{"compound": "amorphous InGaZnO4 generated with a cooling rate of 270 K/ps", "system": "O atom (bonded to 1 In, 1 Ga and 1 Zn; 2.83 Å from the defect) at an O vacancy (charge +2; the missing O was bonded to 2 In and 1 Zn; nearest metals Zn at 2.0 Å, In at 2.5 Å, In at 2.6 Å, Zn at 2.8 Å and Zn at 3.0 Å)", "method": "DFT-r2SCAN", "remark": "not checked against measurements; a learned potential made the glass; includes a lasting rearrangement of the glass; without the cell's charged background, about 0.2 eV higher per unit of positive charge; with the core hole its sign may differ", "O 1s XPS binding energy shift (initial-state approximation) referenced to the mean of all O sites in the defect-free film [eV]": -0.16, "O 1s binding energy shift in the initial-state approximation, relative to the same atom without the defect [eV]": 0.15}